compound; space group; system; theory; remark; result
amorphous InGaZnO4; -; O atom (bonded to 2 In, 1 Ga and 1 Zn at 1.93 to 2.34 Å), defect-free, quenched sample 1; HSE06 on r2SCAN geometries; "such values missed their lab check; a learned potential made the glass"; quadrupole coupling C_Q of ¹⁷O 4.95 MHz
amorphous Si2N2O with 1.7 NH2, 3.4 OH and 3.4 NH per nm²; -; etch step (*NH)2(*O)Si(OH) + HF(g) → (*NH)(*O)SiF(OH) + *NH2 (HF breaking the Si-N back bond, with a neighbouring group of the surface as the proton's relay), at the Si that starts bonded to O at 1.62, O at 1.66, N at 1.70 and N at 1.73 Å, whose 1.70 Å bond breaks, 1.18 nm² cell; r2SCAN+rVV10; "this method missed its lab check on barriers; a higher saddle may lie on the way; its edge-sharing tetrahedra may be unusually reactive; one patch of a glass that a learned potential made; one site of one small amorphous model; the surface is metastable, as it has a lower form"; "activation barrier (from the adsorbed state) 1.47 eV; transition-state energy (relative to the separated reactants) 0.59 eV; reverse barrier (from an intermediate) 0.69 eV; overall barrier (largest rise from any state to a later one) 1.47 eV"
reaction Ru(CH2CHCHCH)(PhEt)* → Ru(PhEt)* + CH2CHCHCH* on Ru(0001); -; PhEt: ethylbenzene; harmonic transition-state theory on RPBE//rev-vdW-DF2; -; "log10 of the forward rate constant in s⁻¹ (200 °C) 11.7; log10 of the forward rate constant in s⁻¹ (300 °C) 11.9; log10 of the forward rate constant in s⁻¹ (400 °C) 12.1; log10 of the backward rate constant in s⁻¹ (300 °C, per site at unit coverages) 7.3"
appearance of Br⁺ from gaseous IrClBr2 under electron impact (co-products: IrClBr + 2 e⁻); -; -; ωB97M-V//ωB97X-D3(BJ); not checked against measurements; thermochemical threshold energy at 0 K 13.52 eV
the reaction AlH(CH3)2* → AlH(CH3)* + CH3* on Al-terminated RuAl(100) precovered with 22.3 Ru per nm²; -; 1.07 nm² cell; rev-vdW-DF2; "the barrier may be far too high, as the path may not begin at the reactant's lowest pose; the program warned about an electronic state; the layer is metastable; further bonds break past the saddle"; "Al-C distance in the transition state (breaking bond) 2.68 Å; magnitude of the transition state's imaginary frequency (rigid slab) 118 cm-1; net Bader charge on the adsorbate in the transition state 0.55 e; zero-point correction to the forward barrier -0.08 eV"
NMe3 adsorbed on fluorinated α-Al2O3(0001), with 15.3 bridging F per nm²; -; coverage 0.73 per nm², intact; r2SCAN+rVV10; not checked against measurements; adsorption energy (negative if bound) -0.45 eV
an adlayer of atomic Cl on Si-terminated NiSi2(111); -; 1.15 nm² cell; r2SCAN+rVV10//rev-vdW-DF2; "not checked against measurements; the surface itself rearranges; may be far too high, as forms that rebuild the surface were set aside"; "mean formation energy per adsorbate (12.2 per nm², against Cl2(g)) -1.61 eV; mean formation energy per adsorbate (13.0 per nm², against Cl2(g)) -1.43 eV"
rhombohedral Ti3Ni4; R-3; r2SCAN structure; r2SCAN + Boltzmann transport with a constant mean free path; not checked against measurements; "transverse orbital magnetoresistance Δρ/ρ (averaged over three axes, with field times mean free path at 100 T nm) 2.9 %; transverse orbital magnetoresistance Δρ/ρ (averaged over three axes, with field times mean free path at 1000 T nm) 62 %; longitudinal orbital magnetoresistance Δρ/ρ (averaged over three axes, with field times mean free path at 100 T nm) 1.7 %; longitudinal orbital magnetoresistance Δρ/ρ (averaged over three axes, with field times mean free path at 1000 T nm) 31 %"
wurtzite gallium mononitride; -; defect pair of a gallium vacancy and a scandium-for-gallium substitution, net spin 2 μB at charge -1 and 1 μB at charge -2; DD-r2SCAN; -; "transition level above valence band (-1/-2) 2.10 eV; transition level below conduction band (-1/-2) 1.59 eV"
gas-phase ion-pair formation e⁻ + 4-ClC6H4NH2 → C6H6N⁺ (SMILES Nc1cc[c]cc1) + Cl⁻ + e⁻; -; parent molecule: 4-chloroaniline; r2SCAN-D4//ωB97X-D3(BJ); not checked against measurements; thermochemical threshold energy at 0 K 7.96 eV
otherwise H-terminated 4H-SiC(000-1) with bilayer steps; -; "reaction NH3(g) → NH2* + H* (dissociative adsorption; NH2 goes to the Si atom and H to the C atom) at an atom of a step's edge and a top atom bonded to it (bare Si and bare C), 2.62 nm² cell"; transition-state theory on r2SCAN+rVV10; this method missed its lab check on barriers; "log10 of the rate of crossing the barrier in s⁻¹ (from the gas at 1 Torr, per free site, 1600 °C) 4.7; log10 of the rate constant of crossing the barrier in s⁻¹ (from the adsorbed state, 1100 °C) 11.4; log10 of the rate constant of crossing the barrier in s⁻¹ (from the adsorbed state, 1350 °C) 11.6; log10 of the rate constant of crossing the barrier in s⁻¹ (from the adsorbed state, 1600 °C) 11.8"
gas-phase reaction PH2(NEt2) → PH3 + EtN=CHMe; -; -; ωB97M-V//PBE0-D3(BJ); not checked against measurements; "reaction enthalpy at 298 K 56.6 kJ/mol; Gibbs energy of reaction at 298 K and 1 bar 8 kJ/mol; Gibbs energy of reaction at 500 K and 1 bar -26 kJ/mol; Gibbs energy of reaction at 700 K and 1 bar -60 kJ/mol"
180°-twisted PtSe2 bilayer with AbC CbA stacking; -; at +4% biaxial strain, sites lettered from the bottom, anions in capitals; r2SCAN+rVV10; not checked against measurements; "energy relative to AbC AcB stacking 142.36 meV per unit cell; interlayer spacing between the facing atomic planes 3.813 Å"
a-C:H with a hydrogen content of 36 at.% (simulation cell C96H54); -; one Cl2 molecule, at one cell's lowest site, centred 1.14 Å from the nearest atom of the undisturbed glass, closest contact Cl to H 2.44 Å; PBE0-D3(BJ) on r2SCAN+rVV10 geometries; "not checked against measurements; the glass is a bond-switching model; for the intact gas, which may also react with the glass"; solution energy (from the free gas, negative if bound) 1.73 eV
model native oxide of Cu: Cu2O(100), bridging OH coverage 5.6 per nm²; -; "reaction [C2H5O]* + Hf(NMe2)4 → NMe2* + [C2H5O]Hf(NMe2)3 (Hf(NMe2)4 = tetrakis(dimethylamido)hafnium) at a full inhibitor layer of ethanol (bound by EtOH + OH* → C2H5O* + H2O; 5.6 per nm²), 1.43 nm² cell, gas at 10 Pa"; transition-state theory on rev-vdW-DF2//r2SCAN+rVV10; "not checked against measurements; a higher saddle may lie on the way; from a constrained structure, not a true saddle; with estimated vibrations"; "Arrhenius activation energy of the reaction from the adsorbed state (250 °C) 2.32 eV; log10 of the rate constant of the reaction from the adsorbed state in s⁻¹ (250 °C) -12.4; log10 of the reaction probability per collision (250 °C) -27.6"
antipolar orthorhombic (Pbca) ZrO2 with Mg on 3.12% of the cation sites and compensating vacancies on 1.56% of the O sites; -; clamped to the polar phase's (001) plane at 0% biaxial strain, in its own lowest orientation, one quasi-random Zr31MgO63 cell; r²SCAN; not checked against measurements; "shortest edge of the pseudocubic cell 5.050 Å; middle edge of the pseudocubic cell 5.070 Å; longest edge of the pseudocubic cell 5.277 Å"